Calculated properties

Crystal & Space group & System & Functional & Remark & Result & experimental value \\
\hline
BaClI & F$\bar{4}$3m & - & PET-MAD-S 1.6 (machine-learned potential) & - & volume per atom 40.9 Å^3/atom & - \\
ordered Sr$_{0.75}$Ca$_{0.25}$Se & Cmmm & (001) biaxial strain, ε = -0.8% & DFT (PBE) & - & E(ε) − E(0) 1.281 meV atom⁻¹; average of the two in-plane principal stresses (tension taken as positive) -0.717 GPa & - \\
Ni3Pb2S2 & R-3m & +3% biaxial strain in the (0001) plane, other dimensions held & DFT (PBE) & - & E(ε) − E(0) 11.33 meV atom⁻¹; average of the two in-plane principal stresses (tension taken as positive) 3.304 GPa & - \\
ordered In$_{0.5}$Al$_{0.5}$Sb & P3m1 & (0001) biaxial strain, ε = +0.5% & hybrid DFT (HSE06) & - & computed E$_{gap}$ 1.00 eV & - \\
orthorhombic IrSi & - & - & DFT (PBE) & doubtful: it includes the strain energy of another functional's geometry & ΔE$_{f}$ -0.67 eV atom⁻¹ & formation enthalpy = -133.89 kJ/mol \\
α-CsReO4 & I41/amd & - & DFT (PBEsol) & - & lowest ω$_{opt}$(Γ) (< 0 if imaginary) -57.42 cm^-1; average high-frequency dielectric constant 2.664; directionally averaged long-wavelength refractive index 1.632; Δn (n$_{e}$ − n$_{o}$) -0.004 & - \\
BaMg$_{2}$Sb$_{2}$ & P$\bar{3}$m1 & - & GW (G₀W₀@PBE) & - & computed E$_{gap}$ 1.45 eV & - \\
BaCaAs & I4/mmm & - & DFT (PBE) & - & length of lattice vector c 16.93 Å; D$_{calc}$ 4.229 g/cm³; nearest-neighbor distance averaged over all atoms 3.065 Å & - \\